## TeSe (C2), C2 configuration, 100% heteroatomic pairs
PBE results
remark: doubtful: it includes the strain energy of another functional's geometry
ΔE_f: 0.01 eV/atom

## lead zirconium titanium oxide Pb3ZrTi2O9 (Cmmm)
MACE-MPA-0+D3(BJ) (machine-learned potential) results
ΔE_f: -2.52 eV/atom

## TaVO4 (P-421m)
LAK results
remark: doubtful: it includes the strain energy of another functional's geometry
ΔE_f: -3.07 eV/atom

## PdCuSn2 (P-3m1)
PBE results
remark: doubtful: it includes the strain energy of another functional's geometry
ΔE_f: -0.25 eV/atom

## TiHfGe2Si2 (C2)
optB88-vdW results
ΔE_f: -0.33 eV/atom

## GeSi2O6 (C222)
PW91 results
remark: doubtful: it includes the strain energy of another functional's geometry
ΔE_f: -2.42 eV/atom

## hafnium tantalum niobium nitride Hf2TaNbN4 (Pmm2)
r2SCAN+rVV10 results
ΔE_f: -1.68 eV/atom

## Li2PNbS6 (R3)
PBE results
ΔE_f: -0.66 eV/atom

## lithium titanium selenide LiTi3Se6 (P-3m1)
r2SCAN+rVV10 results
remark: doubtful: it includes the strain energy of another functional's geometry
ΔE_f: -1.34 eV/atom

## lithium lutetium manganese oxide LiLuMn3O8 (P3m1)
PBE+U results
ΔE_f: -2.35 eV/atom

## CdBe2Te3 (C222)
PBEsol results
ΔE_f: -0.17 eV/atom

## ZrTeO5 (Amm2)
PBEsol results
ΔE_f: -1.89 eV/atom

## MgZn3P2S (P4/mmm)
PET-MAD-S 1.6 (machine-learned potential) results
ΔE_f: -0.20 eV/atom

## Fe-Co-Pt-Ni compound FeCoPt3Ni3 (P-4m2)
PBEsol results
ΔE_f: -0.10 eV/atom

## PtGe3Se2Te2 (C2/m)
MACE-MPA-0 (machine-learned potential) results
ΔE_f: -0.11 eV/atom

## GaAl2N2As (I-4m2)
PET-OMAD-S (machine-learned potential) results
ΔE_f: -0.59 eV/atom